Simulation summary

With DFT-HSE06, we obtain for monoclinic Ta<sub>6</sub>C<sub>5</sub> (C2/m, No. 12) (+1% biaxial strain in the (001) plane) a cell volume per atom of 12.0 A^3/atom.
With DFT (LDA), we obtain for rhombohedral Al<sub>5</sub>P<sub>3</sub>As<sub>2</sub> (R3m, No. 160) a cell volume per atom of 20.9 A^3/atom.
Calculations on ZrSSe (P21/m) (+1.5% biaxial strain in the (100) plane) with PET-OMAD-S+D3(BJ) (machine-learned potential) (remark: without LO-TO splitting) yield a highest phonon wavenumber at q = 0 (without LO–TO splitting) of 318 cm-1.
With DFT-PBEsol, we obtain for monoclinic Ca<sub>3</sub>Mg<sub>3</sub>La<sub>4</sub> (P2/m, No. 10) a ΔH<sub>f</sub> of -0.02 eV/atom.
Calculations on Sr2OIBr (Ima2) (under biaxial strain of -0.75% in the (100) plane) with vdW-DF-cx yield a cell volume per atom of 29.0 A^3/atom.
Calculations on rhombohedral Mg<sub>7</sub>S<sub>2</sub>Se<sub>3</sub>Te<sub>2</sub> (R3m, No. 160) (-1% biaxial strain in the (0001) plane) with DFT-PBEsol yield a strain perpendicular to the (0001) plane of 0.808 %.
Calculations on orthorhombic Ti<sub>2</sub>Ru<sub>3</sub>Al (Cmmm, No. 65) with SevenNet-l3i5 (machine-learned potential) yield a cell volume per atom of 14.3 A^3/atom.
Calculations on MgTaI4 (R-3m) with rVV10 yield a min. optical phonon freq. at Γ (imag. as negative) of 18.45 cm-1.
Calculations on orthorhombic SrSbAs (Cmcm, No. 63) with PET-OMat-S (machine-learned potential) (remark: without LO-TO splitting) yield a highest phonon wavenumber at q = 0 (without LO–TO splitting) of 199 cm-1.
Calculations on cubic Ca<sub>4</sub>Po<sub>3</sub>S (Pm-3m, No. 221) with DD-r2SCANH yield a theoretical minimum direct energy gap of 2.843 eV.
With DFT-r2SCAN, we obtain for CuAu-ordered CuGaSe<sub>2</sub> a min. optical phonon freq. at Γ (imag. as negative) of 65.28 cm-1.
With r2SCAN+SOC, we obtain for Pd4Au (Immm) a DOS within ~0.2 eV of E<sub>F</sub> of 1.675 states/eV per atom.
Calculations on trigonal TiW<sub>2</sub>O<sub>8</sub> (P-3m1, No. 164) with r2SCAN+D3(BJ) yield a ΔH<sub>f</sub> of -2.51 eV/atom.
Calculations on trigonal Ta<sub>2</sub>ZrWC<sub>2</sub> (P3m1, No. 156) (on the lattice of Ta2NbWC2) with DFT-r2SCAN yield a ρ × λ parallel to the c axis of 72.84 10⁻¹⁶ Ω m².
Calculations on YTi2 (R-3m) with DFT-r2SCAN yield a ΔH<sub>f</sub> of 0.28 eV/atom.
With PET-OMAD-S (machine-learned potential), we obtain for trigonal Zn<sub>6</sub>S<sub>3</sub>SeTe<sub>2</sub> (P3m1, No. 156) a cell volume per atom of 22.5 A^3/atom.